DFT results

TiN(111) bearing a full monolayer of O on the next N sites, one third of them capped with H, vs. amorphous SiO2 at 4.1 OH/nm², initial uptake of MoCl5 after the inhibitor butylphosphonic acid (100 Pa; a layer with a one-molecule gap in each cell wherever it stays), precursor at 10 Pa
functional: transition-state theory on rev-vdW-DF2//r²SCAN+rVV10 (no better than guessing on published processes)
remark: this method missed its lab check on sticking probabilities; first steps on ideal surfaces, not a film's selectivity; one patch of a glass that a learned potential made; the slab has a lower form; this approach missed its lab check on selectivity; uptake on oxidised TiN is rough
log10 of the uptake rate on oxidised TiN over that on SiO2 at 250 °C: 0.9
log10 of the uptake rate on oxidised TiN over that on SiO2 at 400 °C: 1.0
log10 of the uptake rate on oxidised TiN over that on SiO2 at 550 °C: 1.0